{"compound": "InSbO4", "space_group": "P21/c", "system": "121Sb Mössbauer spectrum", "method": "r²SCAN", "chemical isomer shift of antimony with respect to InSb [mm/s]": 8.29, "signed quadrupole coupling constant (QCC) of Sb [mm/s]": -2.90, "antimony electric field gradient (Vzz) [×10²¹ V/m²]": 6.62, "asymmetry parameter η of the Sb EFG tensor": 0.35}
{"compound": "thallium mercury iridium fluoride (TlHgIrF6)", "space_group": "P-31c", "method": "r²SCAN", "energy above the hull (EAH) [meV atom⁻¹]": 44, "E_coh per atom [eV/atom]": 3.33, "density [g/cm3]": 7.09, "energy of formation including the spin-orbit interaction [eV/atom]": -1.657}
{"compound": "manganese zirconium vanadium oxide (MnZrV2O6)", "space_group": "P1", "method": "r²SCAN+U", "dE_g/dP [meV/GPa]": -12.3, "computed ∂Eg/∂(ln V) [eV]": 2.26, "computed logarithmic volume derivative of the minimum direct bandgap [eV]": 2.03, "logarithmic volume derivative of the magnetic moment": 0.18, "K [GPa]": 183}
{"compound": "Ti-Ru-Bi compound Ti6RuBi2", "space_group": "P-62m", "method": "r²SCAN", "ruthenium electric field gradient (Vzz) [×10²¹ V/m²]": 16.7, "asymmetry parameter η of the Ru EFG tensor": 0.01, "Ru quadrupolar coupling magnitude [MHz]": 186, "highest NQR transition frequency for Ru [MHz]": 55.8, "bismuth electric field gradient (Vzz) [×10²¹ V/m²]": 14.2, "asymmetry parameter η of the Bi EFG tensor": 0.03}
{"compound": "Co2TaGa", "space_group": "Fm-3m", "method": "r²SCAN", "wavelength of the dip in R(λ) [nm]": 490, "reflectance R(λ_dip) [%]": 49}
{"compound": "barium iridium oxide (Ba4Ir3O10)", "space_group": "Cmce", "method": "r²SCAN", "occupation n_5p per Ba atom": 5.9, "EF-referenced center of mass of the occupied Ba 5p partial DOS [eV]": -12.29, "occupation n_5d per Ir atom": 6.7, "EF-referenced center of mass of the occupied Ir 5d partial DOS [eV]": -4.02, "occupation n_2p per O atom": 5.0, "EF-referenced center of mass of the occupied O 2p partial DOS [eV]": -3.98}
{"compound": "Ru-Zn compound Ru2Zn3", "space_group": "P4_132", "method": "r²SCAN", "ruthenium electric field gradient (Vzz) [×10²¹ V/m²]": -6.75, "asymmetry parameter η of the Ru EFG tensor": 0.00, "Ru quadrupolar coupling magnitude [MHz]": 75.1, "highest NQR transition frequency for Ru [MHz]": 22.5, "zinc electric field gradient (Vzz) [×10²¹ V/m²]": 6.67, "asymmetry parameter η of the Zn EFG tensor": 0.29}
{"compound": "CaAgScS3", "space_group": "P21/m", "method": "r²SCAN", "silver electric field gradient (Vzz) [×10²¹ V/m²]": 9.05, "asymmetry parameter η of the Ag EFG tensor": 0.45, "calcium electric field gradient (Vzz) [×10²¹ V/m²]": 0.87, "asymmetry parameter η of the Ca EFG tensor": 0.74, "Ca quadrupolar coupling magnitude [MHz]": 0.863, "highest NQR transition frequency for Ca [MHz]": 0.174}
{"compound": "Y-Au-Al compound Y2AuAl", "space_group": "P4/mmm", "method": "r²SCAN", "bare intraband plasma frequency ħω_p [eV]": 4.20, "smallest principal Drude plasma energy ħω_p [eV]": 4.00, "ħω of the lowest plasmon [eV]": 12.82, "−ε1/ε2 at 633 nm": 0.22, "αs (opaque sample) [%]": 43, "T_vis of a 10 nm film [%]": 26}
{"compound": "NaBaYB2O6", "space_group": "R-3", "method": "r²SCAN", "energy above the hull (EAH) [meV atom⁻¹]": 12, "E_coh per atom [eV/atom]": 6.35, "density [g/cm3]": 4.11}
{"compound": "cobalt nickel arsenide (CoNiAs2)", "space_group": "P-3m1", "method": "r²SCAN", "C_abs/V of a small sphere in water (400–700 nm) [μm²/μm³]": 21, "C_abs/V of a small sphere in water (700–1350 nm) [μm²/μm³]": 5.4}
{"compound": "B20 AlPd", "method": "r²SCAN", "C_abs/V of a small sphere in water (400–700 nm) [μm²/μm³]": 16, "C_abs/V of a small sphere in water (700–1350 nm) [μm²/μm³]": 5.0}
{"compound": "La-Ni-In compound La3NiIn5", "space_group": "P-62m", "method": "r²SCAN", "lanthanum electric field gradient (Vzz) [×10²¹ V/m²]": -6.56, "asymmetry parameter η of the La EFG tensor": 0.16, "La quadrupolar coupling magnitude [MHz]": 32.7, "highest NQR transition frequency for La [MHz]": 6.99, "nickel electric field gradient (Vzz) [×10²¹ V/m²]": 2.96, "asymmetry parameter η of the Ni EFG tensor": 0.00}
{"compound": "Fe-Pd-Pt compound FePd2Pt", "space_group": "P4/mmm", "method": "r²SCAN", "average Bader volume per Fe atom [Å3]": 10.3, "average Bader volume per Pd atom [Å3]": 14.9, "average Bader volume per Pt atom [Å3]": 17.7}
{"compound": "hafnium zirconium nickel silicide (HfZrNiSi2)", "space_group": "C2/m", "method": "r²SCAN", "CIELAB lightness L*": 75, "CIELAB red-green coordinate a*": 2, "CIE 1976 b* coordinate": 5, "CIELAB chroma": 6}
{"compound": "Rh2SbO6", "space_group": "P42/mnm", "method": "r²SCAN", "spontaneous magnetization [T]": 0.12, "spin polarisation at the Fermi level [%]": -70}
{"compound": "scandium nickel silicide (Sc5Ni9Si7)", "space_group": "P-6", "method": "r²SCAN", "C11 [GPa]": 245, "C12 [GPa]": 103, "C13 [GPa]": 112, "C33 [GPa]": 246, "C44 [GPa]": 108}
{"compound": "iron gold oxide (FeAuO3)", "space_group": "C2/m", "method": "r²SCAN+U", "average Bader volume per Fe atom [Å3]": 8.8, "average Bader volume per Au atom [Å3]": 16.0, "average Bader volume per O atom [Å3]": 12.5}
{"compound": "TaMnPt6", "space_group": "P4/mmm", "method": "r²SCAN", "Fermi-level density of states g(EF) in the presence of SOC [per eV per atom]": 0.48, "cohesion energy calculated with SO coupling [eV/atom]": 5.87}
{"compound": "TiFeCuAl", "space_group": "F-43m", "method": "r²SCAN", "real part of the dielectric function at 633 nm": 4.1, "imaginary part of the relative permittivity at 633 nm": 17}
{"compound": "copper chromium selenide (Cu2CrSe4)", "space_group": "P-42m", "method": "HSE", "computed band gap [eV]": 0.82}
{"compound": "titanium palladium phosphide (TiPdP)", "space_group": "P-62m", "method": "r²SCAN", "ħω_p [eV]": 2.36, "r.m.s. Fermi speed [×10⁵ m/s]": 2.63, "ρ·λ [×10⁻¹⁶ Ω m²]": 24.1, "minimum plasma frequency [eV]": 1.92, "largest intraband plasma frequency [eV]": 3.06, "resistivity–mean free path product along the best axis [×10⁻¹⁶ Ω m²]": 14.3}
{"compound": "Mg2Ni3Si2", "space_group": "Pmma", "method": "r²SCAN", "bare intraband plasma frequency ħω_p [eV]": 3.52, "smallest principal Drude plasma energy ħω_p [eV]": 2.62, "ħω of the lowest plasmon [eV]": 17.48, "−ε1/ε2 at 633 nm": 0.38, "αs (opaque sample) [%]": 41, "T_vis of a 10 nm film [%]": 29}
{"compound": "Fe2Y2Si2B", "space_group": "C2/m", "method": "r²SCAN", "modulus of elasticity in shear [GPa]": 75.6, "Young's modulus [GPa]": 181, "Poisson's ratio": 0.20, "density [g/cm3]": 5.28, "K [GPa]": 99.9, "universal anisotropy index (5G_V/GR + KV/KR − 6)": 0.58}